{"formula": "rhombohedral Ba3Sr4Gd3Y3PtTe12", "sg": "R3, rhombohedral", "xc": "DFT-r2SCAN", "remark": "the magnetic order is undecided", "magnetization M [μ_B/atom]": 0.27}
{"formula": "hexagonal ZrWTe4", "sg": "P-6m2, hexagonal", "xc": "r2SCAN+rVV10", "magnetization M [μ_B/atom]": 0.00}